Compound, System, Method, Remark, "ΔE_B(Ga 1s, initial state) with respect to the pristine-film Ga average [eV]"
"a-InGaZnO4 (low density, 5.24 g/cc)", "Ga atom (neighbours O at 1.83, 1.83, 1.85 and 1.92 Å; nearest metal Zn at 3.02 Å), pristine, quenched model 6", DFT-r2SCAN, not checked against measurements; a learned potential made the glass, -0.13